Simulation summary

* C [Fd-3m], Au on C's site, charge -2, spin 1/2, about Cs symmetry, nucleus: C with 3 C at 1.48 to 1.49 Å and 1 Au at 1.92 Å, with the most spin: HSE06 hybrid DFT isotropic HFCC for ¹³C 59.1 MHz, ¹³C anisotropic hyperfine parameter b (A∥ = a + 2b) 39.5 MHz, spin density integrated over the atom's Voronoi cell 0.314 electrons, N$_{s}$↑ − N$_{s}$↓ in the atom's PAW sphere 0.015 electrons, integrated p spin density inside the atomic PAW sphere 0.211 electrons
* 4H-CSi [P6$_{3}$mc], Pt substitutional on Si, 4H polytype, charge -2, spin 1, on the hexagonal site of Si, about C3v symmetry, nucleus: C with 4 Si at 1.86 to 1.90 Å, 4.78 Å from the atom with the most spin, mean of 3 alike: PBEsol on HSE06 geometries (remark: the ground state is unsure; a mean over unlike nuclei or directions) isotropic HFCC for ¹³C 2.43 MHz, ¹³C anisotropic hyperfine parameter b (A∥ = a + 2b) 0.29 MHz, spin density integrated over the atom's Voronoi cell 0.005 electrons
* alpha-quartz O$_{2}$Si [P3$_{2}$21], K at an interstitial site adjacent to a C substitutional on Si, charge 0, spin 1/2, about C1 symmetry, nucleus: C with 3 O at 1.31 to 1.38 Å and 1 K at 3.04 Å, part of the defect and with the most spin: PBEsol on HSE06 geometries isotropic HFCC for ¹³C 428 MHz, ¹³C anisotropic hyperfine parameter b (A∥ = a + 2b) 63.4 MHz, spin density integrated over the atom's Voronoi cell 0.624 electrons
* α-Al2O3 [R-3c], C on Al's site next to C on O's site, charge 0, spin 1/2, about C1 symmetry, nucleus: C with 1 C at 1.34 Å and 3 Al at 2.06 to 2.23 Å, part of the defect and with the most spin: HSE06 hybrid DFT isotropic HFCC for ¹³C 46.2 MHz, ¹³C anisotropic hyperfine parameter b (A∥ = a + 2b) 67.4 MHz, spin density integrated over the atom's Voronoi cell 0.695 electrons, N$_{s}$↑ − N$_{s}$↓ in the atom's PAW sphere 0.020 electrons, integrated p spin density inside the atomic PAW sphere 0.386 electrons
* monoclinic HfO$_{2}$, Ti substitutional on Hf adjacent to a C substitutional on O, charge -1, spin 1/2, on the O site with 4 Hf at a mean 2.20 Å, about C1 symmetry, nucleus: C with 1 Ti at 1.98 Å and 3 Hf at 2.25 to 2.34 Å, part of the defect and with the most spin: DD-PBE0 on HSE06 geometries (remark: this charge is never the stable one) isotropic HFCC for ¹³C 32.8 MHz, ¹³C anisotropic hyperfine parameter b (A∥ = a + 2b) 56.7 MHz, spin density integrated over the atom's Voronoi cell 0.703 electrons